DFT results

PBEsol predicts that YNi$_{4}$Si (Cmmm) (with b the longer of the a and b axes) (remark: not checked against measurements) has an aa component of the squared intraband plasma frequency, (ħω_p,aa)² of 15.1 eV², a square of the intraband plasma energy along the b axis of 25.2 eV² and a squared Drude plasma frequency (ħω_p)² along c of 18.9 eV². RPBE//rev-vdW-DF2 gives NH adsorbed on Pt(111) (supercell area of 1.29 nm²) (remark: the surface itself rearranges; may be far too high, as forms that rebuild the surface were set aside) a mean formation energy per adsorbate at 13.2 per nm², against NH$_{3}$(g) and H$_{2}$(g) of 2.18 eV. HSE06 predicts that an in-plane V_Se–V_Se divacancy in free-standing monolayer 1T-SnSe$_{2}$ (remark: a carrier spreads over the cell; such sites, shapes and spins missed their lab check) has a N_↑ − N_↓ (q = +1) of 1 μ_B. r2SCAN-D4//ωB97X-D3(BJ) gives the gas-phase dissociative electron attachment e⁻ + Mo(NtBu)F2 → Mo(NtBu)F⁻ + F (remark: not checked against measurements) a thermodynamic energy threshold E$_{thr}$ at 0 K of 4.62 eV. r2SCAN gives Ti at the Σ5 (210)[001] symmetric tilt grain boundary of Ir (fcc) (number of solute atoms per unit GB area = 1.21 nm⁻²) (remark: this method missed its lab check) a min. E$_{seg}$, E(most stable segregation site) − E(most stable site in bulk Ir) of -0.12 eV. r2SCAN + Landauer transport predicts that the Ir2Si-terminated MnP-type IrSi(101) / 7 atomic planes of N-terminated rock-salt TiN(111) / Ir2Si-terminated MnP-type IrSi(101) junction (layers given from bottom to top, coincidence supercell of 4:14:4 surface cells, strain ≤ 1.5%, close-packed directions rotated by 9° then 9° from one crystal to the next, both leads in the same orientation) (remark: this method missed its lab check on sharp joins of pure metals; an idealized interface; may not be converged) has an area-normalized resistance of 11.4 fΩ m², a mean probability of electron backscattering at the interface of 73.8 % and a Landauer G/A of 0.06487 ×10¹⁵ S/m². r2SCAN+rVV10 predicts that Pca2_1 ZrO$_{2}$:Ge with 3.12% Ge on the cation sublattice and 1.56% uncompensated O vacancies on the O sublattice (0 GPa, one Zr$_{31}$GeO$_{63}$ quasirandom supercell, spatially uniform +P to −P switching, tetragonal pathway) has an average volume per cation in the transition-state structure of 34.04 Å3 and a theoretical bandgap (at the transition state) of 3.10 eV. rev-vdW-DF2//r2SCAN+rVV10 predicts that the reaction SiH3* → SiH2* + H* (decomposition of an adsorbed fragment; the group's H moves to a surface Si atom that is two bonds from its site) at two neighbouring atoms of a step's edge (Si-SiH3 and bare Si) on H-covered 4H-SiC(000-1) with bilayer steps, apart from the reacting sites (2.62 nm² supercell) (remark: not checked against measurements) has a net energy change on reaction, ΔE of -0.06 eV. ωB97M(2) with measured sublimation enthalpies predicts that the reaction Rh(hfac)(CO)2(g) + 2 CH3OH(g) → Rh(s) + 3/2 C2H2(g) + 6 CO(g) + 6 HF(g) (hfac: hexafluoroacetylacetonate) (remark: the same calculation in ωB97M-V missed its lab check) has a change in enthalpy on reaction, ΔH, at 298 K of 3.75 eV. r2SCAN ΔSCF on r2SCAN+rVV10 geometries gives a surface Zn atom (bonded to 3 O, and to N of the adsorbate; 0.7 Å below the adsorbate-free surface's top heavy atom) beside the adsorbed product of the step O-H* + Hf(NMe2)4 → O-Hf(NMe2)3* + HNMe2 on hydroxylated wurtzite ZnO(0001), with 5.6 bridging OH per nm² (coverage 0.92 per nm²) (remark: its lab check passed, but had no case like this; the slab has an unscreened polarization field; the product may have lower forms) a ΔBE_final(Zn 2p3/2) vs. substrate peak of 0.32 eV. r2SCAN+rVV10 gives a single Mo adatom on Cu(100) (unreacted with the surface) (remark: this method missed its lab check) an adatom binding energy E$_{b}$, free-atom reference (positive = bound) of 2.67 eV. scalar-relativistic ωB97M-V predicts that an isolated neutral Sc–Hf atom pair (lowest potential curve found, separated-atom asymptote set to zero) (remark: not checked against measurements) has an energy relative to the separated atoms at R = 0.7 Å of 612.8 eV, an energy relative to the separated atoms at R = 0.8 Å of 362.2 eV and an energy relative to the separated atoms at R = 0.9 Å of 219.4 eV. r2SCAN predicts that a suspended 1.46 nm diameter [111]-oriented nanowire of PtAl (P2$_{1}$3) (98-atom Al$_{49}$Pt$_{49}$ repeat unit) (remark: this method missed its lab check on elements' work functions) has a workfunction ϕ of 4.66 eV. ωB97M-V//ωB97X-D3(BJ) gives gaseous PbH3 (name: lead trihydride) (remark: not checked against measurements) an IP_vert of 8.29 eV, an adiabatic ionization energy of 7.41 eV, a vertical first electron affinity of 1.56 eV, an adiabatic electron affinity of 2.15 eV and an anion VDE of 2.62 eV. B3LYP-D4/C-PCM gives the second intermediate in the H$_{3}$PO$_{4}$-assisted hydrolysis of the Si–N bond of Si(NH$_{2}$)F$_{2}$-NH$_{2}$ (silicon nitride cluster model) in aqueous solution (3 further explicit waters, etchant at 1 mol/L, associative path; at this point: adduct) a Si-N bond distance (bond to the leaving group) of 1.897 Å, a new-bond length d(Si–O) of 1.636 Å and an angle θ between the newly formed bond and the bond to the leaving group (LG) of 93 degrees. r2SCAN predicts that an In atom (bonded to 6 O; to 5 O without the defect; 2.04 Å from the defect) at an O vacancy holding one H (charge +1; as H on metal; the missing O was bonded to 3 In and 1 Zn; nearest metals In at 2.0 Å, In at 2.3 Å, In at 2.5 Å, Zn at 2.6 Å and Zn at 2.6 Å) in amorphous In-Zn-O with In:Zn = 1:1 (remark: such values missed their lab check, which had only other elements; a learned potential made the glass) has a ¹¹⁵In NQCC (C_Q) of -154 MHz and an EFG asymmetry parameter η of 0.83. LDA gives HfO$_{2}$ in the tetragonal P42/nmc structure with Gd replacing 6.25% of the cations, charge-balanced by vacancies on 1.56% of the O sites (-2% biaxial strain relative to the polar phase's (111) plane, lowest-energy orientation for this phase, one Hf$_{30}$Gd$_{2}$O$_{63}$ SQS cell) (remark: not checked against measurements; the tetragonal cell is distorted, and is tetragonal only on average) an ε$_{∞}$ (mean) of 5.08. r2SCAN predicts that an O atom (bonded to 1 Ga and 2 Zn; 3.68 Å from the defect) at an O vacancy (charge 0; the missing O was bonded to 2 Ga and 1 Zn; nearest metals Ga at 2.1 Å, Ga at 2.4 Å, Zn at 2.6 Å, In at 3.6 Å and In at 3.6 Å) in InGaZnO$_{4}$ (amorphous, low density, 4.75 g/cm³) (remark: such values missed their lab check; a learned potential made the glass) has a NQCC C_Q for ¹⁷O of 4.86 MHz and an EFG asymmetry parameter η of 0.68. HSE06 predicts that an iron-on-magnesium substitution in rock salt MgO (ground-state structure at each charge state q) (remark: the supercell may bias an open shell's anisotropy; not checked against measurements) has a formation energy shift per percent of tensile biaxial (001) strain, q = +1, at E$_{F}$ = E$_{V}$ of -7 meV/% and a dE_f/dε (uniaxial stress ∥ [110], tensile ε > 0, q = +1, E$_{F}$ = E$_{VBM}$) of -3 meV/%. r2SCAN+rVV10 gives rock salt Al0.67Sc0.33N with Hf on 6.25% of the cation sites and compensating vacancies on 2.08% of the cation sites (stress-free, one quasi-random Al28Sc16Hf3N48 cell) an ECN of Al of 5.8, an average first-shell bond length of Al of 2.073 Å, an ECN of Sc of 5.8, an average first-shell bond length of Sc of 2.172 Å, an ECN of Hf of 5.9 and an average first-shell bond length of Hf of 2.152 Å. r2SCAN+rVV10 predicts that the reaction OctSH → C8H17S* + H* (by C-H scission; OctSH = 1-octanethiol) on bare (0001) face of ruthenium (surface cell area 1.57 nm²) (remark: not checked against measurements) has a reaction energy from the separated reactants to the adsorbed products, with the surface annealed of -2.89 eV. r2SCAN+rVV10 gives an O atom (bonded to O and Si of the surface) of reacted atomic O (turned into HO2 (with OH from the slab, on Si)) on α-cristobalite SiO2(101) with 4.9 single silanols per nm² (coverage 0.61 per nm²) (remark: other products may be lower) an O–O bond length to the surface of 1.46 Å, an O–Si bond length to the surface of 1.66 Å and a height above the topmost non-hydrogen atom of the adsorbate-free surface of 0.1 Å. HSE06 + Boltzmann transport with a constant mean free path predicts that Nb$_{2}$InC MAX phase (structure optimized with r2SCAN) (remark: not checked against measurements) has a relative resistivity change in a transverse magnetic field (orbital effect, averaged over three axes, B times mean free path of 100 T nm) of 1.0 %, a relative resistivity change in a transverse magnetic field (orbital effect, averaged over three axes, B times mean free path of 1000 T nm) of 28 %, a three-axis-averaged longitudinal orbital magnetoresistance at Bλ = 100 T·nm of 0.52 % and a three-axis-averaged longitudinal orbital magnetoresistance at Bλ = 1000 T·nm of 13 %. HSE06 predicts that CuBe2 (Fd-3m) (r2SCAN structure) has a Sharvin conductance per unit area through the (001) plane of 0.581 ×10¹⁵ S/m², a Sharvin conductance per unit area through the (110) plane of 0.569 ×10¹⁵ S/m² and a Sharvin conductance per unit area through the (111) plane of 0.561 ×10¹⁵ S/m².